We ran r²SCAN+rVV10 on FrRb2Ag3P2 in R-3m and found that its electric field gradient V_zz at Fr is -11.8 ×10²¹ V/m², its (V_xx − V_yy)/V_zz at the Fr site is 0.00, its electric field gradient V_zz at Rb is 1.32 ×10²¹ V/m², its (V_xx − V_yy)/V_zz at the Rb site is 0.00, its magnitude of C_Q(Rb) is 4.25 MHz and its highest-frequency Rb NQR line is 2.12 MHz.

We ran r2SCAN on gamma-nickel and found that its interband contribution to ε_2 at 3 eV is 9.1 and its interband contribution to ε_2 at 5 eV is 3.2.

When Sr2PdSnO6 in P21/c is calculated with r2SCAN, the conduction-band density-of-states effective mass is 2.3 m₀, the CB effective density of states at 300 K is 8.6e+19 per cm³, the energy distance from the lowest conduction band to the next is 0.00 eV, the valence-band hole effective mass is 2.5 m₀, the hole DOS effective mass is 4.5 m₀ and the effective DOS N_v (T = 300 K) is 2.4e+20 per cm³.

We ran r²SCAN shifted to the HSE06 gap on Li5GeP3 in P2_1/c, monoclinic and found that its n(589 nm) at 4° from the a axis is 3.34, its n (E ∥ b, λ = 589 nm) is 3.36 and its refractive index at 589 nm approximately along c* is 3.47.